| formula | system | theory | remark | polar displacement of the metals along the metal-oxygen chain axis [angstrom] |
|---|---|---|---|---|
| NbOI₂-type phase of monolayer NbOI₂ | under +4% uniaxial strain along the chain axis, halide-bridged axis clamped, relaxed from polar starting geometry | DFT (PBEsol) | the same calculation in r2SCAN+rVV10 missed its lab check | 0.212 |